PBE0-D3(BJ)//ωB97X-D3(BJ) run on the gas-phase dissociative ionization e⁻ + Bi(NMe2) → Bi⁺ + NMe2 + 2 e⁻ (remark: not checked against measurements; a ground state's spin is unsure; an atom's spin-orbit lowering may be too small) finished: 0 K thermochemical threshold energy = 8.90 eV
PBE0-D3(BJ)//ωB97X-D3(BJ) run on MoF5⁻ formation by electron attachment to gas-phase MoF6 with loss of a neutral fluorine atom (remark: not checked against measurements) finished: 0 K thermochemical threshold energy = 0.43 eV